Formula & Space group & System & Functional & Remark & m_e* [m0] \\
\hline
Mg6S5Te & R3 & - & WC & - & 0.23 \\
Ba2YAgO4 & P4/mmm & - & r2SCAN meta-GGA & - & 1.21 \\
lead zirconium oxide (PbZrO3) & P4mm & in the unit cell of PbSnO3 & DFT-LDA & - & 0.30 \\
AgSc4AlSe8 & P-42m & - & DFT (PBEsol) & doubtful & 1.90 \\
C14H14N4O4 & P-1 & at 2 GPa & HSE06+D3(BJ) & doubtful & 2.38 \\
MgHg2Zn3Te6 & Pmm2 & - & SCAN+rVV10 & - & 0.06 \\
Ac2HfN2S2 & I4/mmm & -1.5% uniaxial strain along [001] & MN15-L & - & 0.40 \\
C28H32CdO9 & C2 & - & mBEEF & - & 3.42 \\
HP-clinoenstatite magnesium metasilicate & - & +5.4% [001]/[010] shear strain & TASK & - & 0.46 \\
CaGeTe2 & Fd-3m & - & WC & - & 0.23 \\
TiSi2O6 & C2 & +3.6% [001]/[010] shear strain & DFT-LDA & doubtful & 6.00 \\
LaAuO2 & Pnnm & +0.5% (010) biaxial strain & DFT (PBEsol) & - & 0.40 \\